DFT results

crystal & symmetry & case & functional & BEEF-vdW error estimate for E_ads(H) [eV] \\
\hline
NiAs2 & Pbca & (001) surface & the study of adsorption in BEEF-vdW (on RPBE's structures) & 0.23 \\